According to rev-vdW-DF2, an ordered monolayer of the alcohol C10H5F17O (R-OH → RO* + ½ H2, R = 1H,1H,2H,2H-perfluorodecyl) on bare Ir(111) substrate (2.24 molecules per square nanometre, with 1 in the computational cell) (remark: this kind of calculation missed its lab check; such changes were mostly too negative) has a work function shift relative to the uncoated surface of 0.09 eV. According to PBEsol, Be-doped m-Hf₀.₅Zr₀.₅O₂ (P21/c), 3.12 cat% Be, with 1.56% compensating O vacancies (epitaxially strained to the (001) plane of the polar phase at +2% biaxial strain, in its own lowest-energy orientation, single Zr₁₆Hf₁₅BeO₆₃ SQS) (remark: not checked against measurements) has a relative energy with respect to the ferroelectric Pca2_1 film of -86.1 meV per formula unit. At the HISS level, the Mg–H complex (Mg_Al–Hᵢ) in corundum (Al₂O₃) (total spin moment of 2 μB in the +2 charge state and 1 μB in the +1 charge state) (remark: it has rearranged away from the named sites; one charge is never the lowest (negative U); such values missed their lab check) shows a structural relaxation energy of the q = +2 state from the atomic positions of the q = +1 state of 1.57 eV, a S (q = +2, from the q = +1 geometry) of 23, an effective mode energy in charge state +2, one-dimensional +2/+1 configuration coordinate of 60 meV, a structural relaxation energy of the q = +1 state from the atomic positions of the q = +2 state of 1.69 eV, a S (q = +1, from the q = +2 geometry) of 24 and an effective mode energy in charge state +1, one-dimensional +2/+1 configuration coordinate of 64 meV. At the LDA level, W-substituted TiO₂ (rutile phase, 2 W replacing Ti, 1 Ti vacancy, 16 f.u. cell) (lowest arrangement found, stress-free, space group Fmmm, the ideal rutile cell's axes a ≤ b, single domain at 0 K and fixed strain) (remark: the same calculation in r2SCAN+rVV10 missed its lab check; functionals disagree on whether it's polar; undoped rutile TiO2 comes out much too soft) shows a directionally averaged static relative permittivity εr of 196, a static relative permittivity along the a axis of 150, a static κ along the b axis of 150 and a c-axis static κ of 288. At the LDA level, Pca2₁ HfO₂ with 6.25% Nd on cation sites, compensated by vacancies on 1.56% of O sites (epitaxially strained to the (111) plane of the polar phase at +2% biaxial strain, in its own lowest-energy orientation, single Hf₃₀Nd₂O₆₃ SQS) (remark: not checked against measurements) shows a relative energy with respect to the ferroelectric Pca2_1 film of 0.0 meV per formula unit. At the r2SCAN level, Hf on Si's site near the interface of pseudomorphic Si0.75Ge0.25 on Si(001) (2.1 Å into the Si0.75Ge0.25 from interface 1, at a site bonded to 4 Si, Fermi level at the VBM of Si0.75Ge0.25, against hcp Hf and Si) (remark: one site in one model; includes a wider rearrangement of the stack; not checked against measurements) shows a defect formation energy E_f for q = +2 of 3.20 eV. At the optB88-vdW//rev-vdW-DF2 level, Co(iPr-dad)2 adsorbed on Co/Si-terminated CoSi(100) precovered with 10.2 H per nm² (1.56 nm² cell, iPr-dad: 1,4-diisopropyl-1,4-diazabutadiene) (remark: the same calculation in rev-vdW-DF2 missed its lab check on clean surfaces) shows a chemisorption or physisorption energy (negative if bound) of -1.60 eV. At the r²SCAN+rVV10 level, the reaction O-H* + AlMe3 → O-AlMe2* + CH4 (first ligand exchange) on hydroxylated bixbyite Y₂O₃(111) surface with a bridging OH density of 3.1 nm⁻² (surface supercell of 1.94 nm²) (remark: this method missed its lab check on barriers; a lower path may exist) shows an activation barrier from the adsorbed state of 1.41 eV, a relative energy of the transition state (zero = separated reactants) of -1.38 eV and a backward barrier from the adsorbed products of 0.86 eV. According to r²SCAN+rVV10, one Mn adatom on the Ag(111) surface biaxially compressed by 3% (remark: not checked against measurements) has a lowest-barrier direction's hop activation energy of 0.038 eV. At the r2SCAN level, interstitial hydrogen in amorphous indium tin oxide (In:Sn = 9:1) (site-averaged, EF at the CBM, relative to ½H₂) (remark: a learned potential made the glass; not checked against measurements) shows an E^f (q = +1) of -1.37 eV and a DFE in charge state -1 (hydride only in charge state -1) of 1.85 eV. According to HSE06, an oxygen divacancy (V_O–V_O) in monoclinic HfO₂ in P2₁/c (O sites: CN = 4 to Hf, d_avg = 2.20 Å, and CN = 3 to Hf, d_avg = 2.08 Å, M = 0 μB (q = +2), 1 μB (q = +1), metastable at q = +2) (remark: the pair isn't bound at some charges; the host also self-traps holes; such barriers missed their lab check, and real ones can be far lower) has an Eb (Marcus), hole capture, q = +1 of 2.39 eV. At the RPBE//rev-vdW-DF2 level, splitting of Zn(C₂H₅)₂* into co-products Zn(C₂H₅)* and C₂H₅* on the (111) face of nickel (remark: this method puts whole depositions too far uphill) shows a ΔE of reaction with adsorbates at infinite separation of -1.03 eV. At the r²SCAN+rVV10 level, La-doped m-ZrO₂ (P21/c), 6.25 cat% La, with 1.56% compensating O vacancies (epitaxially strained to the (111) plane of the polar phase at +2% biaxial strain, in its own lowest-energy orientation, single Zr₃₀La₂O₆₃ SQS) (remark: not checked against measurements) shows a relative energy with respect to the ferroelectric Pca2_1 film of -2.1 meV per formula unit. According to r2SCAN, Pca2₁ Hf₀.₅Zr₀.₅O₂ with 12.5% Ho on cation sites, compensated by vacancies on 3.12% of O sites (0 GPa, Hf₁₄Zr₁₄Ho₄O₆₂ quasirandom supercell, single configuration) has an orientationally averaged static dielectric constant, clamped cell of 24.7, an εa at fixed strain (static, long axis) of 20.8, a static dielectric constant along b at fixed strain of 24.8 and a static k value along the polar c axis at fixed strain of 28.4. At the rev-vdW-DF2 level, I adatom on the Rh(111) surface with an initial F areal density of 11.9 nm⁻² (A = 1.01 nm²) shows a total net Bader charge summed over the adsorbate atoms of 0.39 e, a ΔΦ_ads of -0.58 eV and a highest harmonic vibrational frequency of the adsorbate of 145 1/cm. According to HSE06, an As dangling bond (backed by two Ga and one As) with S in place of the As near the interface of Al2O3 on As-terminated GaAs(001) (in the GaAs layer, 1.2 Å from its lower arsenic-terminated (001) boundary with Al₂O₃ (interface 2)) (remark: one site in one model; shallow levels aren't counted) has a thermodynamically stable charge state for EF at the GaAs valence band maximum of 0.00 e and a stable charge q at the GaAs conduction-band edge Fermi level position of -2 e. According to HISS, an N dangling bond (backed by two Si and one Ga) with added H near the interface of Si3N4 on the polar faces of GaN (1.4 Å into the amorphous Si3N4 from interface 1, the Ga face, (0001), of GaN against Si3N4) (remark: one site in one model; a lower structure may be missing; not checked against measurements) has a reaction energy ΔE of passivation by atom exchange with H₂ molecules, for a Fermi level in the middle of the GaN band gap (ΔE < 0 if exothermic) of -1.55 eV. According to RPBE on r²SCAN geometries, Sc diffusing by the vacancy mechanism in HfB₂ in P6/mmm (substitutional on the Hf site, paired with V_Hf) (remark: not checked against measurements; may not be converged with the cell's size) has a vacancy–solute binding energy, positive for attraction of -0.17 eV. At the HSE06 level, the Sb–N complex (Sb_Si–Nᵢ) in Si-I (ground-state configuration in each charge state) shows a lowest principal value of the elastic dipole tensor for q = +1, EF = E_VBM (positive = expansive) of 0.1 eV, a P2 (principal elastic dipole components ordered P1 ≤ P2 ≤ P3, positive = expansive), q = +1, EF = E_VBM of 11.3 eV and a largest principal value of the elastic dipole tensor in charge state +1 with the Fermi level at the VBM (positive for lattice expansion) of 19.8 eV. According to HSE06 on r²SCAN geometries, an In atom (bonded to 6 O; to 5 O without the defect; 3.36 Å from the defect) at interstitial H (charge -1; as H on metal; nearest metals Ga at 1.5 Å, Ga at 2.8 Å, Ga at 3.0 Å, Ga at 3.3 Å and In at 3.4 Å) in amorphous In-Ga-O with In:Ga = 1:2 (remark: such values missed their lab check, which had only other elements; a learned potential made the glass; usually not the lowest form at this charge) has a ¹¹⁵In quadrupolar coupling constant C_Q of -191 MHz. At the HISS level, the Ge–vacancy complex (Ge_Si–V_O) in quartz (SiO₂) in P3₂21 (total spin moment of 0 μB in the +2 charge state and 1 μB in the +1 charge state) (remark: one charge is never the lowest (negative U); an unsure charge correction; such values missed their lab check) shows a vertical emission energy for radiative electron capture at charge state +2 of 2.61 eV, a vertical defect-to-conduction-band transition energy, initial charge +1 of 8.30 eV, a vertical emission energy for radiative capture of a hole by the defect in charge state +1 of 0.67 eV and a vertical excitation energy from the VBM to the defect level, initial charge state +2 of 6.36 eV. At the r2SCAN level, Ti₅Si₃ in P6₃/mcm (Mn₅Si₃ structure, under uniaxial tensile stress along [0001]) (remark: run without spin, though a magnetic state lies lower at the highest stress; past the first instability in r2SCAN) shows a volume strain εV in tension at ε = 10% of 7.5 %, a volume strain εV in tension at ε = 12.5% of 9.3 %, a volume strain εV in tension at ε = 15% of 11.0 %, a volume strain εV in tension at ε = 17.5% of 12.7 %, a volume strain εV in tension at ε = 20% of 14.2 % and a volume strain εV in tension at ε = 22.5% of 15.5 %. At the transition-state theory with Eckart tunneling on ωB97M-V//ωB97X-D3(BJ) level, the gas-phase oxidative addition Rh(C₂H₄)₂(acac) + CH₄ → RhH(C₂H₄)₂(acac)(CH₃) (acac: acetylacetonate) (remark: this method missed its lab check on rates; may be far slower at low pressure) shows a log10 of the fraction of collisions leading to reaction at 100 °C (high-pressure limit) of -25.6, a log10 of the fraction of collisions leading to reaction at 200 °C (high-pressure limit) of -20.9, a log10 of the fraction of collisions leading to reaction at 300 °C (high-pressure limit) of -17.9 and a log10 of the fraction of collisions leading to reaction at 400 °C (high-pressure limit) of -15.6. At the ωB97M-V//ωB97X-D3(BJ) (ωB97X-V for some structures) level, the reactant complex of the gas-phase oxygen transfer MoCp(CO)(NO) + N2O → MoOCp(CO)(NO) + N2 (calculated as a singlet) (remark: not checked against measurements) shows a H(298 K) − ΣH(free reactants, 298 K) of -95.4 kJ/mol. At the DD-r²SCAN level, the As–Be complex (As_N–Be_Ga) in alpha-GaN (ground-state configuration in each charge state) (remark: not checked against measurements) shows an ε(0/1-) − Ev of 1.66 eV, a pressure coefficient of ε(0/-1) − EV of 7 meV/GPa and a pressure derivative of the (0/-1) level depth below the conduction-band minimum of 31 meV/GPa. According to PBEsol on rescaled r²SCAN geometries, the B-O pair (interstitial B and interstitial O) in Ru in P6₃/mmc (supercell: 96 sites, separation: 2.44 Å, shared host neighbors: 2, Ru neighbors: 6 for B, 4 for O) (remark: not checked against measurements; may not be converged with the cell's size) has a binding energy (positive for attraction) of -0.231 eV. At the optB88-vdW//rev-vdW-DF2 level, Ru(cyclo[CH2CHCHCHCHCH]) adsorbed on Ru/Si-terminated CsCl-type RuSi(110) precovered with 14.4 Si per nm² (0.97 nm² cell) (remark: the same calculation in rev-vdW-DF2 missed its lab check on clean surfaces) shows an E_form (ref. Ru(s), CH₄(g), H₂(g)) of 5.10 eV and a shift in adsorption energy vs. the clean surface (positive if weaker) of -1.02 eV. According to PBEsol, Al- and Cl-doped o-Hf₀.₅Zr₀.₅O₂ (Pca2₁), Al on 6.25% of cation sites and Cl on 3.12% of anion sites (0 GPa, Hf₁₅Zr₁₅Al₂O₆₂Cl₂ quasirandom supercell, single configuration) has an orientationally averaged static dielectric constant, clamped cell of 25.2, an εa at fixed strain (static, long axis) of 20.2, a static dielectric constant along b at fixed strain of 27.4 and a static k value along the polar c axis at fixed strain of 28.1. At the r2SCAN level, an O atom (bonded to 2 In and 1 Ga; 3.48 Å from the defect) at interstitial H (charge +1; as a hydroxyl; nearest metals Ga at 2.3 Å, Ga at 2.5 Å, Ga at 2.7 Å, In at 2.9 Å and In at 3.1 Å) in amorphous In-Ga oxide (In:Ga = 1:5) (remark: not checked against measurements; a learned potential made the glass; without the cell's charged background, about 0.2 eV higher per unit of positive charge; with the core hole its sign may differ) shows an initial-state ΔBE(O 1s) vs. the O mean in the defect-free film of 0.16 eV and an O 1s binding energy shift in the initial-state approximation, relative to the same atom without the defect of 0.02 eV. At the rev-vdW-DF2 level, the reaction Cu(cyclo[CCHCHCHCH])* → Cu* + cyclo[CCHCHCHCH]* on Cu(111) (remark: this method missed its lab check; an adsorbate's ring lies on the surface, and has nearly left its metal) shows an activation barrier relative to the adsorbed reactant of 0.66 eV. At the PBE0-D3(BJ)/SMD//B3LYP-D4 with 12 explicit outer waters level, the aqueous equilibrium [ScF2(H2O)4]⁺ ⇌ [ScF2(OH)(H2O)3] + H⁺ (remark: the same calculation in ωB97M-V/SMD missed its lab check; the method's mean absolute error on like measurements is 2.2 log units) shows an acid dissociation exponent at 25 °C of 10.1. At the r2SCAN level, a Pt atom occupying a Ta lattice site (Pt_Ta) in LiNbO3-type TaLiO₃ shows a dNN(Pt–O) at q = -3 of 2.02 angstrom and a Δr(Pt) from the lattice site, q = -3 of 0.07 angstrom.